First-principles data

Compound & Space group & System & Method & Remark & Result \\
\hline
Ga7AlAs8 & F-43m & Pd on Al's site, an ordered alloy & DD-RSH-CAM & spin-orbit coupling matters here, and is left out; less sure for a partly filled d or f shell; a lower state may be missing & E(-/2-) - E_VBM 1.20 eV; E_CBM - E(-/2-) 0.51 eV \\
α-quartz silicon dioxide & P3221, no. 154 & defect pair of a P atom occupying a Si lattice site and a P atom occupying a Si lattice site, μ_tot(q = -1) = 1 μB, μ_tot(q = -2) = 0 μB, q = -1 in a metastable atomic configuration & DFT (r2SCAN) & one charge is never the lowest (negative U); this method missed its lab check & E(-/2-) - E_VBM 4.83 eV; E_CBM - E(-/2-) 1.78 eV \\
monoclinic ZrO2 & P21/c & Re on Zr's site & hybrid DFT (HSE06) & spin-orbit coupling matters here, and is left out; less sure for a partly filled d or f shell; the host's gap may be too narrow & E(-/3-) - E_VBM 4.86 eV; E_CBM - E(-/3-) 0.42 eV \\
α-aluminum oxide & - & defect pair of a Zn atom occupying an Al lattice site and an O monovacancy, ground-state configuration in each charge state & DD-r²SCAN & not checked against measurements & E(0/-) - E_VBM 5.17 eV; pressure coefficient of ε(0/-1) − EV -3 meV/GPa; rate of change with pressure of EC − ET for the (0/-1) level 53 meV/GPa \\
cubic yttria & Ia-3, no. 206 & defect pair of a Hf atom occupying an Y lattice site and a Si atom occupying an Y lattice site, ground-state configuration in each charge state & DD-r²SCAN & the pair may not be bound; its two charges lie on unlike sites or axes; not checked against measurements & E(2+/0) - E_VBM 5.16 eV; pressure coefficient of ε(+2/0) − EV 30 meV/GPa; rate of change with pressure of EC − ET for the (+2/0) level -1 meV/GPa \\
Mo atom inserted into amorphous As2Se3 & - & average of the lowest-energy sites of the cells & r²SCAN+rVV10 on r²SCAN geometries & not checked against measurements; a learned potential made the glass; the guest binds to a flaw of the glass in some cells & E(2+/+) - E_VBM 0.32 eV; E(+/0) - E_VBM 0.73 eV \\
zinc-blende gallium(III) arsenide & F-43m, no. 216 & Os atom occupying a Ga lattice site, ground-state configuration in each charge state & DFT (r2SCAN) & - & E(+/0) - E_VBM 0.69 eV; pressure coefficient of ε(+1/0) − EV -5 meV/GPa; rate of change with pressure of EC − ET for the (+1/0) level 116 meV/GPa \\
wurtzite aluminum nitride & - & defect pair of a Sc atom occupying an Al lattice site and a N monovacancy, ground-state configuration in each charge state & DFT (r2SCAN) & not checked against measurements & E(0/-) - E_VBM 3.61 eV; pressure coefficient of ε(0/-1) − EV 8 meV/GPa; rate of change with pressure of EC − ET for the (0/-1) level 34 meV/GPa \\
monoclinic gallium(III) oxide & - & defect pair of a Li atom occupying a Ga lattice site and an O monovacancy, Ga site with 4 O neighbours at a mean 1.84 Å and O site with 3 Ga neighbours at a mean 1.91 Å, magnetic moment 1 μ_B at q = +1 and 0 μ_B at q = 0 & hybrid DFT (HSE06) & - & E(+/0) - E_VBM 0.97 eV; E_CBM - E(+/0) 3.23 eV \\
an extra Co atom in amorphous GeS2 & - & mean over cells' lowest sites & DD-PBE0 on r²SCAN geometries & not checked against measurements; a learned potential made the glass; the guest binds to a flaw of the glass in some cells; charge or spin leaves the guest in some cells; an electronic state is unsure; inside a band & E(3+/2+) - E_VBM -0.35 eV \\
monoclinic hafnia & P21/c, no. 14 & defect pair of a C atom occupying an O lattice site and a Si atom occupying a Hf lattice site, O site type: 4 × Hf at mean 2.20 Å, spin polarization 0 μB at q = 0 and 1 μB at q = -1 & hybrid DFT (HSE06) & it has rearranged away from the named sites; one charge is never the lowest (negative U) & E(0/-) - E_VBM 3.36 eV; E_CBM - E(0/-) 2.36 eV \\
single Y interstitial in a-C:H with 36% H content & - & average of the lowest-energy sites of the cells & PBEsol on r²SCAN geometries & not checked against measurements; the glass is a bond-switching model; charge or spin leaves the guest in some cells; inside a band & E(2+/+) - E_VBM -0.70 eV \\
IGZO & P2/m, no. 10 & defect pair of a Li atom occupying a Zn lattice site and a Sn atom occupying an In lattice site, ordered-cation cell, In site, coordination number 6 (O), d_avg = 2.19 Å, M = 2 μB (q = +2), M = 1 μB (q = +1) & DD-r²SCAN & the pair isn't bound at some charges & E(2+/+) - E_VBM 0.58 eV; E_CBM - E(2+/+) 3.50 eV \\
tetragonal STO & - & Ir atom occupying a Ti lattice site, μ_tot(q = +1) = 2 μB, μ_tot(q = 0) = 1 μB & DFT (r2SCAN) & depends on the cell's size; may include a distortion of the host itself; this method missed its lab check & E(+/0) - E_VBM 1.12 eV; E_CBM - E(+/0) 1.18 eV \\
HZO & Cmmm, no. 65 & Co atom occupying a Hf lattice site & DD-RSH-CAM & less sure for a partly filled d or f shell; the carriers may be the host's own; a charge may not be stable; this method missed its lab check & E(3+/+) - E_VBM 1.34 eV; E_CBM - E(3+/+) 5.18 eV \\
Aurivillius-phase SBT & Cmc21, no. 36 & Ru atom occupying a Bi lattice site & hybrid DFT (HSE06) & less sure for a partly filled d or f shell; the host's gap is unsure & E(+/0) - E_VBM 2.20 eV; E_CBM - E(+/0) 1.56 eV; E(0/-) - E_VBM 2.98 eV; E_CBM - E(0/-) 0.77 eV \\